{"formula": "rhombohedral Ca4PdO6", "sg": "R-3c", "xc": "DFT-r2SCAN", "mean atomic volume [Å³ per atom]": 12.6}